When Y3CuGa2Al3 in P-62m is calculated with r2SCAN, the near-Fermi-level density of states (DOS, window half-width ≈ 0.2 eV) is 0.386 states/eV per atom. We ran HSE06 on MoAlSi (molybdenum aluminum silicide) in #43 and found that its bulk modulus B is 197 GPa.